Formula & Symmetry & Case & Method & Remark & On-site force constant of In (in any direction) [eV/Å²] \\
\hline
3C-SiC & F-43m & In on C's site, charge +2, 3 unpaired electrons & DFT-HSE06 & its small supercell probably lowers the symmetry; from a small supercell, whose images affect the defect strongly & 16.9 \\